Computed values

Ge1 Rb1 Sb1 Se3 [No. 11] / r2SCAN+rVV10 / electric field gradient Vzz at Rb: -3.24 ×10²¹ V/m² / rubidium electric field gradient (EFG) asymmetry parameter: 0.92 / absolute value of eQV_zz/h at the rubidium nucleus: 10.5 MHz / highest ν_NQR(Rb): 5.93 MHz / electric field gradient Vzz at Ge: -8.16 ×10²¹ V/m² / germanium electric field gradient (EFG) asymmetry parameter: 0.18
Rh3 Sc5 [No. 65] / r²SCAN / E_f: -0.72 eV per atom